{"compound": "tetragonal ZnBa3P2O", "space_group": "P4/mmm, No. 123", "method": "MACE-MPA-0 (machine-learned potential)", "C44 [GPa]": 4.37, "Hill-averaged Poisson ratio": 0.323}
{"compound": "LaAlO", "space_group": "P4/nmm", "system": "+2% biaxial strain in the (001) plane, other dimensions held", "method": "HSE06 hybrid DFT", "density of electronic states g(E) within roughly 0.2 eV on either side of the Fermi level [states/eV per atom]": 0.387}